{"compound": "monoclinic HfO2", "space_group": "P21/c, no. 14", "system": "Fe at an interstitial site, charge -1, spin 1/2, about C1 symmetry, nucleus: Hf with 7 O at 2.10 to 2.26 Å and 1 Fe at 2.70 Å, 2.7 Å from the atom with the most spin", "method": "DD-PBE0 on HSE06 geometries", "remark": "hardly checked against measurements for such a metal; the orbital term is left out, and may be large; the isotropic part lacks core polarization", "isotropic ¹⁷⁷Hf hyperfine coupling a [MHz]": -5.47, "axial ¹⁷⁷Hf hyperfine coupling b (A∥ = a + 2b) [MHz]": -3.62}